SiO2/Al0.25Ga0.75N (polar faces), Al atom (bonded to 1 O at 1.81 Å and 3 N at 1.90 to 1.93 Å; bonded to the added O; 1.3 Å into the Al0.25Ga0.75N from the interface at the N face (000-1) of Al0.25Ga0.75N) at an N dangling bond (backed by two Al and one Ga) with O in place of the N (charge 0; 1.0 Å into the Al0.25Ga0.75N from the interface at the N face (000-1) of Al0.25Ga0.75N) in a stack / PBEsol ΔSCF on HSE06 geometries (remark: atoms' shifts narrowly missed their lab check; one small model of the interface; the frozen core made Al's shifts 12% off in test molecules) / core-level Al 2p binding-energy shift (relative to the mean line inside the Al0.25Ga0.75N without the defect) 0.71 eV / initial-state part of the Al 2p shift (relative to the mean line inside the Al0.25Ga0.75N without the defect) 0.51 eV / final-state (screening) part of the Al 2p shift (relative to the mean line inside the Al0.25Ga0.75N without the defect) 0.20 eV